MACE-MPA-0 (machine-learned potential) run on Hf2ZrVN4 [P3m1] finished: arithmetic mean of the Voigt and Reuss shear moduli = 136.6 GPa, E_Hill = 345.0 GPa, elastic constant C11 = 439.4 GPa, elastic constant C12 = 141.7 GPa, elastic constant C13 = 131.8 GPa, elastic constant C33 = 493.9 GPa
SevenNet-0 (machine-learned potential) run on orthorhombic Nb2RuCu [Cmmm, no. 65] finished: arithmetic mean of the Voigt and Reuss shear moduli = 28.89 GPa, E_Hill = 81.73 GPa, Hill-averaged Poisson ratio = 0.414, longitudinal acoustic velocity (polycrystalline average) = 4.640 km s⁻¹, transverse acoustic velocity vT in polycrystalline form = 1.774 km s⁻¹, Debye temperature from elastic constants = 238.5 K
Stillinger-Weber (force field) run on tetragonal Cd4S2SeTe [I-42m, no. 121] finished: arithmetic mean of the Voigt and Reuss shear moduli = 31.55 GPa, E_Hill = 79.22 GPa, elastic constant C11 = 88.49 GPa, elastic constant C12 = 36.32 GPa, elastic constant C13 = 37.10 GPa, elastic constant C33 = 88.20 GPa
DFT (r2SCAN) run on orthorhombic In3NP2 [Imm2, no. 44] finished: arithmetic mean of the Voigt and Reuss shear moduli = 38.74 GPa, E_Hill = 100.7 GPa, Hill-averaged Poisson ratio = 0.300, theoretical Vickers hardness (Hv, empirical model) = 5.849 GPa, longitudinal acoustic velocity (polycrystalline average) = 5.048 km s⁻¹, transverse acoustic velocity vT in polycrystalline form = 2.700 km s⁻¹
WC run on KLiTe [P-6m2] finished: arithmetic mean of the Voigt and Reuss shear moduli = 12.46 GPa, E_Hill = 30.66 GPa, elastic constant C11 = 46.33 GPa, elastic constant C12 = 14.90 GPa, elastic constant C13 = 6.45 GPa
PET-OMat-S (machine-learned potential) run on hexagonal CdMoN2 [P63mc, no. 186] finished: arithmetic mean of the Voigt and Reuss shear moduli = 74.51 GPa, E_Hill = 195.0 GPa, elastic constant C11 = 330.6 GPa, elastic constant C12 = 148.0 GPa, elastic constant C13 = 69.35 GPa, elastic constant C33 = 304.9 GPa
PET-MAD-S 1.6 (machine-learned potential) run on rhombohedral CsNS3 [R3m, no. 160] finished: arithmetic mean of the Voigt and Reuss shear moduli = 5.90 GPa, E_Hill = 14.87 GPa, elastic constant C11 = 26.54 GPa, elastic constant C12 = 9.76 GPa, elastic constant C13 = 3.97 GPa, elastic constant C33 = 12.89 GPa
SevenNet-l3i5 (machine-learned potential) run on BaSrBi2O2Se3 [Cm] finished: arithmetic mean of the Voigt and Reuss shear moduli = 15.25 GPa, E_Hill = 39.23 GPa, maximum phonon frequency at Γ (simulation cell) = 507.1 cm⁻¹, mixing energy relative to Sr2Bi2O2Se3 and Ba2Bi2O2Se3 in the C2/m structure = 2.952 meV atom⁻¹, Hill-averaged Poisson ratio = 0.286, longitudinal acoustic velocity (polycrystalline average) = 2.830 km s⁻¹